| Crystal | Space group | System | Method | Cohesive energy [eV/atom] | expt. |
|---|---|---|---|---|---|
| LaPO₄ | P2₁/c | - | DFT (r2SCAN) | 6.40 | - |
| SiI₄ | Pa-3 | - | DFT (r2SCAN) | 2.37 | cohesive energy = 2.18 eV per atom (heats of formation) |
| alpha-BeH2 | Ibam | on the r2SCAN structure | diffusion Monte Carlo | 2.80 | - |
| BaMnO₃ | P6₃mc | - | DFT (r2SCAN) | 5.36 | - |
| EuZn2P2 | P-3m1 | - | r2SCAN+rVV10 | 3.44 | - |
| Ba₂BiInS₅ | Cmc2₁ | - | DFT (r2SCAN) | 4.09 | - |
| chalcopyrite MgSiP₂ | - | - | DFT (r2SCAN) | 3.81 | - |
| Pd2Ga | Pnma | on the r2SCAN structure | RPA | 3.98 | - |
| 1T-PtS₂ | - | based on the r²SCAN-rVV10 crystal structure | diffusion Monte Carlo | 4.10 | cohesive energy = 4.25 eV per atom (heats of formation) |
| alpha-Nb₂C | Pnma | - | DFT (r2SCAN) | 7.42 | Nb2C (hexagonal, P63/mmc): cohesive energy = 8.1 eV per atom (atomization energy from thermochemical data at 298 K) |
| antiferroelectric KCN | - | - | DFT (r2SCAN) | 4.79 | - |
| Sr₂ZnSn₂OS₆ | P-42₁m | - | r2SCAN+rVV10 | 4.24 | - |
| antifluorite Be2B | Fm-3m | - | DFT (r2SCAN) | 4.54 | - |
| stibnite Sb₂S₃ | Pnma | based on the r²SCAN-rVV10 crystal structure | RPA | 3.04 | cohesive energy = 3.12 eV per atom (heats of formation) |
| MgCu2-type CePt₂ | - | - | DFT (r2SCAN) | 6.24 | - |
| chalcopyrite LiGaTe₂ | I-42d | - | r2SCAN+rVV10 | 3.13 | - |
| marcasite-type OsSb₂ | - | - | DFT (r2SCAN) | 4.46 | - |
| L21 Co₂TiAl | - | - | DFT (r2SCAN) | 5.04 | - |
| rock-salt LaN | Fm-3m | - | DFT (r2SCAN) | 5.88 | cohesive energy = 1205 kJ/mol (heats of formation) |
| orthorhombic GeS | - | - | DFT (r2SCAN) | 3.66 | cohesive energy = 715 kJ/mol (heats of formation) |
| Fe2Mo3O8 | P63mc | - | r2SCAN+rVV10 | 5.83 | - |
| Hf₅Sn₃ | P6₃/mcm | - | DFT (r2SCAN) | 5.63 | - |
| C15 GdIr₂ | - | - | DFT (r2SCAN) | 6.90 | - |
| alpha-CuGaO₂ | - | - | DFT (r2SCAN) | 4.61 | - |